Calculated properties

1. Ga4Al2As3P3 in C2: HSE06 (remark: doubtful: it includes the strain energy of another functional's geometry) excess enthalpy over a mechanical mixture of I-4m2 Ga2AlP3 and I-4m2 Ga2AlAs3 4.934 meV atom⁻¹